crystal  space group  functional  result
K4Zn2SnSi  Amm2  r2SCAN shifted to the HSE06 gap  real part of the refractive index for E ∥ a at 589 nm 5.11; real part of the refractive index for E ∥ b at 589 nm 3.39; refractive index at 589 nm for light polarized along c 4.62
TlAcTeO6  P-31c  r2SCAN shifted to the HSE06 gap  refractive index perpendicular to the c axis at 589 nm 1.99; refractive index at 589 nm for light polarized along c 1.92
BaAg2MgF6  P21/c  r2SCAN shifted to the HSE06 gap  refractive index at 589 nm at 14° to the c axis 1.59; real part of the refractive index for E ∥ b at 589 nm 1.60; refractive index at 589 nm in a direction 21° from the a axis 1.60
Ba2YGaO5  P21/c  r2SCAN shifted to the HSE06 gap  real part of the refractive index for E ∥ b at 589 nm 1.91; refractive index at 589 nm at 21° to the c axis 1.92; refractive index at 589 nm in a direction 51° from the a axis 1.93
Al2GeTe  I-42d  r2SCAN+rVV10 shifted to the HSE06 gap  refractive index perpendicular to the c axis at 589 nm 3.62; refractive index at 589 nm for light polarized along c 3.60
Rb2NaBP2  C2/m  r2SCAN+rVV10 shifted to the HSE06 gap  real part of the refractive index for E ∥ b at 589 nm 2.05; refractive index at 589 nm approximately along c* 2.52; refractive index at 589 nm in a direction 4° from the a axis 2.65
RbYSe2  R-3m  r2SCAN+rVV10 shifted to the HSE06 gap  refractive index perpendicular to the c axis at 589 nm 2.42; refractive index at 589 nm for light polarized along c 2.29
CuNbS2  P63/mmc  r2SCAN shifted to the HSE06 gap  refractive index perpendicular to the c axis at 589 nm 4.30; refractive index at 589 nm for light polarized along c 3.98
β-NiUO4  -  r2SCAN+U shifted to the HSE06 gap  real part of the refractive index for E ∥ a at 589 nm 2.43; real part of the refractive index for E ∥ b at 589 nm 2.45; refractive index at 589 nm for light polarized along c 2.21
FeInNpO6  P42nm  r2SCAN+U shifted to the HSE06 gap  refractive index perpendicular to the c axis at 589 nm 2.36; refractive index at 589 nm for light polarized along c 2.48
C12H19N3O2  P-1  r2SCAN+rVV10 shifted to the HSE06 gap  refractive index at 589 nm in a direction 30° from the a axis 1.55; refractive index at 589 nm in a direction 38° from the b axis 1.67; refractive index at 589 nm at 41° to the c axis 1.71
Ca2NiMnO6  P312  r2SCAN+U shifted to the HSE06 gap  refractive index perpendicular to the c axis at 589 nm 2.21; refractive index at 589 nm for light polarized along c 2.56
Rb2MnCrS4  Fddd  r2SCAN+rVV10 shifted to the HSE06 gap  real part of the refractive index for E ∥ a at 589 nm 2.60; real part of the refractive index for E ∥ b at 589 nm 2.31; refractive index at 589 nm for light polarized along c 2.21
NaPr3Ge4O13  P-1  r2SCAN shifted to the HSE06 gap  refractive index at 589 nm in a direction 31° from the b axis 1.83; refractive index at 589 nm in a direction 27° from the a axis 1.86; refractive index at 589 nm at 38° to the c axis 1.87
RuSi2  Cmce  r2SCAN shifted to the HSE06 gap  real part of the refractive index for E ∥ a at 589 nm 5.14; real part of the refractive index for E ∥ b at 589 nm 5.15; refractive index at 589 nm for light polarized along c 5.47
BaCoF5  P212121  r2SCAN+U shifted to the HSE06 gap  real part of the refractive index for E ∥ a at 589 nm 1.60; real part of the refractive index for E ∥ b at 589 nm 1.64; refractive index at 589 nm for light polarized along c 1.63
Ba2MgH6  P-3m1  r2SCAN shifted to the HSE06 gap  refractive index perpendicular to the c axis at 589 nm 2.12; refractive index at 589 nm for light polarized along c 2.16
Sr2La2MgMnO8  C2/m  r2SCAN+U shifted to the HSE06 gap  refractive index at 589 nm at 12° to the c axis 2.16; real part of the refractive index for E ∥ b at 589 nm 2.19; refractive index at 589 nm in a direction 29° from the a axis 2.21
Ba2LaCr2TaO8  P4/mmm  r2SCAN+U shifted to the HSE06 gap  refractive index perpendicular to the c axis at 589 nm 2.26; refractive index at 589 nm for light polarized along c 2.48
Mg2GeSe4  Pnma  r2SCAN shifted to the HSE06 gap  real part of the refractive index for E ∥ a at 589 nm 2.58; real part of the refractive index for E ∥ b at 589 nm 2.55; refractive index at 589 nm for light polarized along c 2.73
RbLiSr2Br6  R3  r2SCAN+rVV10 shifted to the HSE06 gap  refractive index perpendicular to the c axis at 589 nm 1.73; refractive index at 589 nm for light polarized along c 1.72
BaSrOTe  P4/nmm  r2SCAN+rVV10 shifted to the HSE06 gap  refractive index perpendicular to the c axis at 589 nm 2.39; refractive index at 589 nm for light polarized along c 2.27
Cs3CeSb2Te6  C2/m  r2SCAN+rVV10 shifted to the HSE06 gap  refractive index along c* at a wavelength of 589 nm 2.91; refractive index at 589 nm in a direction 7° from the b axis 3.34; refractive index at 589 nm in a direction 7° from the a axis 3.35
KTlTeO3  P-3  r2SCAN shifted to the HSE06 gap  refractive index perpendicular to the c axis at 589 nm 2.04; refractive index at 589 nm for light polarized along c 2.02
Sr6Bi3P  P21/c  r2SCAN shifted to the HSE06 gap + SOC  real part of the refractive index for E ∥ b at 589 nm 3.32; refractive index at 589 nm for light polarized almost perpendicular to the bc plane 3.35; refractive index at 589 nm at 5° to the c axis 3.64
ScMoO4  Pbcn  r2SCAN+U shifted to the HSE06 gap  real part of the refractive index for E ∥ a at 589 nm 2.61; real part of the refractive index for E ∥ b at 589 nm 2.59; refractive index at 589 nm for light polarized along c 2.61
CuScS2  P2/m  r2SCAN shifted to the HSE06 gap  refractive index at 589 nm for light polarized along c 3.32; real part of the refractive index for E ∥ b at 589 nm 3.38; real part of the refractive index for E ∥ a at 589 nm 3.52
Cs2TiP2  Ibam  r2SCAN+rVV10 shifted to the HSE06 gap  real part of the refractive index for E ∥ a at 589 nm 3.01; real part of the refractive index for E ∥ b at 589 nm 2.75; refractive index at 589 nm for light polarized along c 2.02
Sr5Mn5O13  P4/m  r2SCAN+U shifted to the HSE06 gap  refractive index perpendicular to the c axis at 589 nm 3.14; refractive index at 589 nm for light polarized along c 2.50
NaBi2PaS6  R3  r2SCAN+rVV10 shifted to the HSE06 gap  refractive index perpendicular to the c axis at 589 nm 3.17; refractive index at 589 nm for light polarized along c 3.12
C12H12FeN10O2  P21/c  r2SCAN+rVV10 shifted to the HSE06 gap  refractive index at 589 nm at 32° to the c axis 1.55; real part of the refractive index for E ∥ b at 589 nm 2.10; refractive index at 589 nm in a direction 23° from the a axis 2.24
Rb2Ag2SnCl6  C2/m  r2SCAN+rVV10 shifted to the HSE06 gap  real part of the refractive index for E ∥ b at 589 nm 1.93; refractive index at 589 nm at 3° to the c axis 1.93; refractive index at 589 nm for light polarized almost perpendicular to the bc plane 2.05